DFT results

At the DFT-r2SCAN level, K4GeO3(NH2)2 (P21/c) shows an electrons per atom (filled shells, K 3p) of 6.0, a band centre from the valence band top (filled shells, K 3p) of -12.59 eV, an electrons per atom (filled shells, Ge 4s) of 0.6, a band centre from the valence band top (filled shells, Ge 4s) of -6.65 eV, an electrons per atom (filled shells, Ge 4p) of 1.1 and a band centre from the valence band top (filled shells, Ge 4p) of -3.35 eV.
According to r2SCAN+rVV10, C13H11ClO4 (P-1) has an electrons per atom (filled shells, C 2p) of 2.7, a band centre from the valence band top (filled shells, C 2p) of -5.11 eV, an electrons per atom (filled shells, H 1s) of 0.7, a band centre from the valence band top (filled shells, H 1s) of -5.35 eV, an electrons per atom (filled shells, O 2p) of 4.5 and a band centre from the valence band top (filled shells, O 2p) of -4.13 eV.